A surface Ru atom (bonded to 9 Ru, and to O of the adsorbate; 1.2 Å below the adsorbate-free surface's top heavy atom) beside the adsorbed product of the step MeOH → OMe* + H* (MeOH dissociates at a bond to H) on Ru(0001)-p(2×2)-O (θ = 1/4, hcp sites) (areal coverage of 0.99 per square nanometer) was studied in RPBE ΔSCF on r2SCAN+rVV10 geometries (remark: the product may have lower forms), where its Ru 3d5/2 binding energy (referenced to the Fermi level, calibrated to one measured line) equals 279.70 eV and its ΔEB(Ru 3d5/2) relative to the substrate line equals -0.29 eV.